The silicon–magnesium complex (Si_Al–Mg_Al) in w-AlN (charge +1, spin 1/2, about C1 symmetry, nucleus: Al with 4 N at 1.86 to 1.91 Å, 1.9 Å from the atom with the most spin) was studied in r2SCAN on HSE06 geometries (remark: the isotropic part lacks core polarization), where its ²⁷Al isotropic hyperfine coupling constant equals -23.8 MHz and its ²⁷Al anisotropic hyperfine constant b (A∥ = a + 2b) equals 0.89 MHz.

Within PBEsol on HSE06 geometries, the zirconium–germanium complex (Zr_Al–Ge_Al) in alpha-Al2O3 (space group R-3c, rhombohedral) (charge +1, spin 1/2, about C3 symmetry, nucleus: Al with 6 O at 1.82 to 2.06 Å, 2.92 Å from the atom with the most spin, mean of 3 alike) (remark: this charge is never the stable one; the isotropic part lacks core polarization) is found to have a ²⁷Al isotropic hyperfine coupling constant of -3.99 MHz and a ²⁷Al anisotropic hyperfine constant b (A∥ = a + 2b) of 0.46 MHz.